First-principles data

OH-terminated amorphous SiO2 (4.1 OH nm⁻²), reaction O-H* + Hf(MeCp)2Me2 → O-Hf(MeCp)2Me* + CH4 (Hf(MeCp)2Me2 = dimethylbis(methylcyclopentadienyl)hafnium), 1.45 nm² surface unit cell, gas-phase pressure of 10 Pa | transition-state theory on rev-vdW-DF2//r2SCAN+rVV10 (remark: not checked against measurements; one patch of a glass that a learned potential made; the slab has a lower form) | Ea for desorption of the gaseous product (Arrhenius, 250 °C) 0.04 eV | log10 k_des (k_des in s⁻¹) for the gaseous product at 250 °C 12.6
amorphous Si3N4 film surface with NH2 and NH site densities of 4.3 and 4.3 nm⁻², respectively, reaction C2H3O2* + H2O → AcOH + OH* at a full inhibitor layer of acetic acid (bound by AcOH + NH2* → C2H3O2* + NH3; 4.3 per nm²), 1.16 nm² surface unit cell, gas-phase pressure of 10 Pa | transition-state theory on HSE06-D3(BJ)//r2SCAN+rVV10 (remark: r2SCAN+rVV10 missed its lab check on layers' densities and losses; its edge-sharing tetrahedra may be unusually reactive; one patch of a glass that a learned potential made; the slab has a lower form) | Ea for desorption of the gaseous product (Arrhenius, 250 °C) 0.73 eV | log10 k_des (k_des in s⁻¹) for the gaseous product at 250 °C 10.5